DFT results

Formula, Symmetry, System, Method, Computed smallest direct gap [eV], experimental value
CuAlS2, "P6_3/mmc, no. 194", -, DFT-PBEsol, 1.533, "CuAlS2 (chalcopyrite, I-42d): band gap 3.49 eV (direct)"
WMo2S2Se4, "Cm, no. 8", -3.6% biaxial strain in the (001) plane, PBE0, 2.608, -
HfTi2SnS8, "P3m1, no. 156", -, r²SCAN+D3(BJ), 0.746, -
KAsHf2O6, "Amm2, no. 38", -, DFT-r2SCAN, 4.175, -